DFT results

We ran SevenNet-l3i5 (machine-learned potential) on TaNb₂Co₃Ge₂Si [Amm2] and found that its bulk modulus is 205 GPa. We ran PET-OMat-S (machine-learned potential) on HfMoN₂ [P-6m2] and found that its bulk modulus is 298 GPa.